{"compound": "AlAs", "system": "C–H defect pair (C_As–H_i), charge -2, atom: As with 4 Al at 2.44 to 2.74 Å, 3.8 Å from the defect", "method": "HSE06 ΔSCF on r2SCAN geometries", "remark": "such values missed their lab check; one k-point can split like atoms by about 0.3 eV", "core-level As 3d binding-energy shift (relative to the perfect crystal) [eV]": -0.89}